Calculated properties

formula & space group & functional & mean V spin magnetic moment including the spin polarization it induces [μB] \\
\hline
NH$_{4}$VBr$_{3}$ & P6$_{3}$ & r²SCAN & 2.9 \\